Computed values

| compound | space group | case | theory | remark | result |
|---|---|---|---|---|---|
| NbWAu₂ intermetallic | Pmmm | cell parameters taken from NbWIr₂ | HSE06 | - | density of states within about 0.2 eV of the Fermi level 0.649 states/eV per atom; mean Fermi velocity 4.701 10⁵ m/s |
| Ti2Ta3WC3 | P3m1 | - | HSE12s+SOC | - | density of states within about 0.2 eV of the Fermi level 0.452 states/eV per atom |
| TiSi | Cmcm | - | r2SCAN | - | density of states within about 0.2 eV of the Fermi level 0.353 states/eV per atom; mean Fermi velocity 3.419 10⁵ m/s; Drude plasma energy (mean over directions) 3.053 eV; resistivity times mean free path, ρλ (mean over directions) 23.11 10⁻¹⁶ Ω m² |
| chromium tantalum carbide Cr₂Ta₂C₃ | C2/m | +3% isotropic strain within the (010) plane | HISS | - | density of states within about 0.2 eV of the Fermi level 0.175 states/eV per atom; energy relative to the unstrained cell 34.70 meV/atom; mean in-plane stress, positive in tension 16.63 GPa |
| Ca3Zn2Ga | P4/mmm | -0.5% biaxial strain in the (100) plane | PBEsol | - | density of states within about 0.2 eV of the Fermi level 0.521 states/eV per atom; energy relative to the unstrained cell 0.278 meV/atom; mean in-plane stress, positive in tension -0.333 GPa |
| LaZnGa₃ intermetallic | I4̄m2 | - | LDA | - | density of states within about 0.2 eV of the Fermi level 0.256 states/eV per atom |
| HfSc3In4 | I4/mmm | - | HSE06 | - | density of states within about 0.2 eV of the Fermi level 0.627 states/eV per atom |
| zinc copper arsenide Zn₂CuAs | Fm3̄m | - | r2SCAN | - | density of states within about 0.2 eV of the Fermi level 0.207 states/eV per atom; mean Fermi velocity 8.505 10⁵ m/s; Drude plasma energy (mean over directions) 5.885 eV; resistivity times mean free path, ρλ (mean over directions) 15.68 10⁻¹⁶ Ω m² |
| MoRbSeO₆ | P312 | ε_[112̄0] = +2%, uniaxial | AM05+U | - | density of states within about 0.2 eV of the Fermi level 0.193 states/eV per atom |
| Ti₂NAs | P6₃/mmc | cell parameters taken from Ti₂NP | LDA | - | density of states within about 0.2 eV of the Fermi level 0.322 states/eV per atom |
| Ni₂Ga₂Al intermetallic | P3̄m1 | +1% biaxial strain in (0001), no Poisson relaxation | r2SCAN | - | density of states within about 0.2 eV of the Fermi level 0.251 states/eV per atom; energy relative to the unstrained cell 2.901 meV/atom; mean in-plane stress, positive in tension 3.299 GPa |
| palladium ruthenium fluoride PdRuF₆ | R3̄ | +1% isotropic strain within the (0001) plane | PBEsol | doubtful: two programs disagree under PBEsol | density of states within about 0.2 eV of the Fermi level 0.775 states/eV per atom |
| vanadium nitride V₆N | P3̄1m | - | SCAN | - | density of states within about 0.2 eV of the Fermi level 1.262 states/eV per atom |
| MoMn2Al | Fm-3m | -3% biaxial strain in the (001) plane | r2SCAN | doubtful | density of states within about 0.2 eV of the Fermi level 0.445 states/eV per atom; mean Fermi velocity 3.273 10⁵ m/s; spin polarisation near the Fermi level -11.36 %; largest spin moment on one atom 3.403 μB; energy relative to the unstrained cell 11.38 meV/atom; mean in-plane stress, positive in tension -3.965 GPa |
| AlGa₃N₃As | P3m1 | shear strain of +1.2% between the [11̄00] and [112̄0] directions | r2SCAN+SOC | - | density of states within about 0.2 eV of the Fermi level 0.104 states/eV per atom; energy relative to the unstrained cell 0.321 meV/atom; shear stress 0.758 GPa |
| Ta₅Cr intermetallic | P4/mmm | - | WC | - | density of states within about 0.2 eV of the Fermi level 1.246 states/eV per atom |